Calculated properties

SrIr2In2 (space group I4/mmm)
functional: DFT (LDA)
heat of formation: -0.28 eV per atom

BaAu2SnSe4 (space group I222)
functional: DFT-r2SCAN
volume per atom: 29.8 A^3/atom